| Formula | Space group | System | Theory | Remark | Energy of substitution [eV] |
|---|---|---|---|---|---|
| Sc2Ir | Fd-3m | Ti substituting for Sc (6-fold site), 1 in 16 | DFT (PBEsol) | - | -0.23 |
| Bi2Te3-type indium(III) telluride | - | indium-site selenium, 1 out of 14 | r²SCAN+rVV10 | - | 1.30 |
| SrPbHf2O6 | Amm2 | Se substituting for O (site 4 of 4), 1 in 18 | r2SCAN meta-GGA | - | 4.49 |
| RhCu₃Al₆ | P3m1 | aluminum-site tin (site 1 of 6), 1 out of 18 | r²SCAN+SOC | - | 1.02 |
| La₃Al₄Ge₂ | C2/m | germanium-site bismuth, 1 out of 6 | PET-OMAD-S (machine-learned potential) | - | 0.75 |
| BaP10 | Cmc21 | Sb substituting for P (site 6 of 8), 1 in 60 | PET-OMat-S (machine-learned potential) | - | 0.87 |
| molybdenum iron boride | P4/mbm | boron-site carbon, 1 out of 12 | DFT (PBEsol) | - | 1.69 |
| BaZnPb | P6₃/mmc | zinc-site cadmium, 1 out of 8 | vdW-DF3-opt1 | - | -0.09 |
| BaScAuTe₃ | Cmcm | tellurium-site arsenic (3-fold site), 1 out of 18 | DFT (PBEsol) | doubtful | 0.77 |
| WNbS₄ | P6̄m2 | niobium-site rhenium, 1 out of 4 | DFT (PBEsol) | doubtful: it includes the strain energy of another functional's geometry | 0.44 |
| ordered In₀.₅Al₀.₅Sb | R3m | aluminum-site silicon (site 2 of 2), 1 out of 8 | r²SCAN+rVV10 | - | 1.67 |
| V₂CoGa | P4/mmm | cobalt-site aluminum, 1 out of 8 | PET-OMat-S (machine-learned potential) | - | -0.05 |
| L12-ordered Au₃Cu | - | gold-site germanium, 1 out of 24 | r2SCAN meta-GGA | - | 0.63 |
| potassium ferrite | I4̄2d | iron-site lead, 1 out of 8 | r2SCAN meta-GGA | - | 2.77 |
| VSb₂Se₄ | P1̄ | vanadium-site molybdenum (site 1 of 2), 1 out of 4 | rVV10 | - | 1.61 |
| Sc5As4Se | C2/m | Bi substituting for As (site 2 of 2), 1 in 12 | r2SCAN meta-GGA | - | 2.09 |